First-principles data

At the PBEsol level, Ca_{Y} (13-fold site) in Y₂Mg (P4/mmm) (1/16 substitution) shows a DOS near E_F (about ±0.4 eV) of 1.247 states/eV per atom.
At the r2SCAN level, B_{C} in ZnAuTi₄C₂ (P-6m2) (1/8 substitution) shows a unit cell dimension a of 3.064 Å, a unit-cell edge length c of 13.65 Å, an average distance from the impurity site to the 6 nearest atoms of 2.159 Å and a change in average atomic volume of 0.823 %.
At the r2SCAN+SOC level, the (101) surface of Pt2Ag3 (I4/mmm) (11.0 Å film) shows a DOS near E_F (about ±0.2 eV) of 0.464 states/eV per atom.
At the SOGGA level, ZnCo₃ (110) (P4/mmm) (5.3 Å thin film) shows a work function Φ of 4.74 eV.
At the r2SCAN level, the (010) surface of TaV2N (C2/m) (6.5 Å film) shows an average nearest-neighbor distance of 2.023 Å, a distance between the top and bottom atomic planes of the slab of 4.606 Å and a minimum interatomic distance of 1.947 Å.
At the r2SCAN+rVV10 level, the (11-20) surface of CrIr (P-6m2) (12.0 Å film) (remark: doubtful: the cells may be in different spin or electronic states, so their differences needn't come from the stated change) shows a surface energy of 3.60 J m-2.
At the r2SCAN level, the (101) surface of gamma-ZrH (P42/mmc) (10.8 Å film) shows a distance between the top and bottom atomic planes of the slab of 9.787 Å and a minimum interatomic distance of 1.996 Å.
At the PBEsol level, Bi_{W} in tungsten (1/32 substitution) (remark: doubtful) shows a substitutional energy of 3.37 eV.
At the WC level, AlGaCu₂S₂Se₂ (C2) shows a calculated widest gap in the density of states around E_F of 1.095 eV and a calculated electronic gap between occupied and empty levels of 1.095 eV.
At the optB88-vdW level, ZrHfC₂ (P-3m1) shows a DOS near E_F (about ±0.4 eV) of 0.153 states/eV per atom.
At the PBEsol level, Sc₃SiTe₂ (010) (C2/m) (12.0 Å thin film) shows a work function Φ of 3.81 eV.
At the r2SCAN+rVV10 level, Cr_{Au} in delta-SnAu (P6₃/mmc) (1/16 substitution) shows a spin polarization P close to the Fermi level of -4.40 % and a maximum spin magnetic moment on a single atom of 3.772 μB.
At the HSE06 level, Pt_{Cr} (site 2 of 3) in chromium(III) selenide (P-31c) (1/16 substitution) shows a M_tot per cell of 46 μB and a maximum spin magnetic moment on a single atom of 3.242 μB.
At the r2SCAN+SOC level, Cd_{Zn} in ZnCuAgGeTe₄ (I-4) (1/5 substitution) (remark: doubtful: it includes the strain energy of another functional's geometry) shows a substitutional energy of -0.07 eV.
At the r2SCAN level, the (010) surface of PtNiCu3 (Imm2) (3.5 Å film) shows a surface energy of 1.89 J m-2.
According to PBEsol, the (110) surface of LaY3In2 (Pmc21) (4.7 Å film) has a DOS near E_F (about ±0.2 eV) of 1.328 states/eV per atom.